Li3Cu [R-3m]
functional: r2SCAN
density: 2.30 g/cm³
cohesive energy: 2.08 eV/atom
states at Fermi level: 0.338 per eV per atom

Cs2Zr(PO4)2 [P-3m1]
functional: r2SCAN
density: 3.73 g/cm³
energy above competing phases: -38 meV/atom
cohesive energy: 5.63 eV/atom

rhombohedral VGaO₃ [R3̄]
functional: r2SCAN
formation energy: -2.33 eV/atom

tetragonal TiCs₂I₄Br₂ [I4/mmm]
functional: r2SCAN+rVV10
volume: 38.9 Å³/atom

Bi2MnS4 [C2/m]
functional: r2SCAN+rVV10
magnetic moment: 0.00 μB/atom

monoclinic MnZnGe₂N₄ [P2₁]
functional: r2SCAN
volume: 11.6 Å³/atom

monoclinic WSe₂ [C2/m]
functional: HSE06
calculated band gap: 0.00 eV
lab value: WSe2 (2H, P63/mmc): band gap = 1.2 eV (bulk, indirect)

tetragonal BiTlO₂ [I4̄m2]
functional: PBEsol
volume: 20.5 Å³/atom

rhombohedral AlScO₃ [R3̄c]
functional: PBE
calculated least direct gap: 3.96 eV

trigonal Zr₂ScP₃ [P3̄m1]
functional: r2SCAN
bulk modulus: 128 GPa

In5SbAs4 [Imm2]
functional: r2SCAN
formation energy: -0.35 eV/atom

orthorhombic Bi₃O₂NBr₂ [Imm2]
functional: r2SCAN+rVV10
volume: 21.3 Å³/atom

trigonal Y₂CF₂ [P3̄m1]
functional: PBE
calculated band gap: 1.14 eV

monoclinic TlNa₄Cl₅ [C2/m]
functional: r2SCAN+rVV10
calculated band gap: 4.02 eV

rhombohedral ZrPtSe₂S₂ [R3̄m]
functional: r2SCAN+rVV10
magnetic moment: 0.00 μB/atom

orthorhombic Cr₂CsF₆ [P2₁2₁2₁]
functional: r2SCAN+U
largest atomic moment: 3.12 μB
magnetisation: 0.00 T
lead of parallel spins over the best other order: -2.4 meV per magnetic atom

tetragonal OsWTa₄B₄ [P4/mnc]
functional: PBE
magnetic moment: 0.00 μB/atom

tetragonal PdCuRb₂Cl₅ [P4/mmm]
functional: r2SCAN
formation energy: -1.39 eV/atom

rhombohedral AlFeLa₂O₆ [R3̄]
functional: a test of r2SCAN+U's magnetic order (no splitting calculated)
mean altermagnetic splitting in HSE06: 0.000 eV

cubic Co₂MnP [Fm3̄m]
functional: r2SCAN
calculated band gap: 0.00 eV

tetragonal Al₂TlPS₆ [I422]
functional: r2SCAN
formation energy: -0.84 eV/atom

VMnB4 [P6/mmm]
functional: r2SCAN
volume: 7.9 Å³/atom

cubic ReK₂Br₆ [Fm3̄m]
functional: PBE
calculated least direct gap: 1.18 eV

cubic WBaRa₂O₆ [Fm3̄m]
functional: HSE06
calculated least direct gap: 4.10 eV

trigonal AgNaI₂O₆ [P3̄]
functional: a learned potential, on a structure that the potential relaxed and DFT didn't
volume by a learned potential, on a structure that it relaxed and DFT didn't: 17.72 Å³ per atom
formation energy by a learned potential, on a structure that it relaxed and DFT didn't: -0.555 eV per atom
energy above rivals by a learned potential, on a structure that it relaxed and DFT didn't: 124 meV per atom

rhombohedral InNaSe₂ [R3̄m]
functional: r2SCAN
formation energy: -1.01 eV/atom

orthorhombic AlSmLa [Pnma]
functional: r2SCAN
formation energy: -0.29 eV/atom

rhombohedral GaF₃ [R3̄c]
functional: PBE
density: 4.20 g/cm³
energy above competing phases: -2585 meV/atom
cohesive energy: 4.11 eV/atom
lab value: density = 4.47 g/cm³ (rhombohedral), cohesive energy = 4.35 eV per atom (heats of formation)

NaAgF4 [C2/m]
functional: diffusion Monte Carlo on cohesion (with LDA's fixed nodes)
cohesive energy by diffusion Monte Carlo: 2.94 eV per atom

monoclinic AgK₂F₄, bands: r2scan
functional: constrained RPA (on r2SCAN's bands without spin)
repulsion U in the frontier d bands by constrained RPA: 2.9 eV
ratio U/W of the frontier d bands by constrained RPA: 5.52
ratio of the cost of moving an electron between two ions to its orbitals' spread by hopping: 5.63

hexagonal PbAuBa [P6₃/mmc]
functional: r2SCAN
density: 9.57 g/cm³
cohesive energy: 3.48 eV/atom
states at Fermi level: 0.22 per eV per atom

orthorhombic PtY₂ [Pnma], no spin
functional: r2SCAN
formation energy: -1.00 eV/atom